DFT results

DFT (r2SCAN) run on GaNiPTa₅ in Fmmm, spin polarization neglected finished: mass per unit volume = 14.11 g/cm3, cohesive energy of the solid = 6.80 eV per atom, density of states at the Fermi level = 0.43 per eV per atom
r2SCAN+rVV10 run on Rb₃Se₅Ta in P6₃/m finished: mass per unit volume = 5.09 g/cm3, E_compound − E_competing phases = 68 meV atom⁻¹, cohesive energy of the solid = 3.84 eV per atom, density of states at the Fermi level = 0.49 per eV per atom
DFT-PBE run on OSb₂Sc₄ in I4/mmm finished: mass per unit volume = 5.17 g/cm3, E_compound − E_competing phases = 78 meV atom⁻¹, cohesive energy of the solid = 4.99 eV per atom, density of states at the Fermi level = 0.63 per eV per atom
DFT (r2SCAN) run on BiCrO3 in C2/c finished: mass per unit volume = 8.66 g/cm3, E_compound − E_competing phases = 23 meV atom⁻¹, cohesive energy of the solid = 4.69 eV per atom; vs lab value: density 8.715 g/cm³ (perovskite, from unit-cell volume)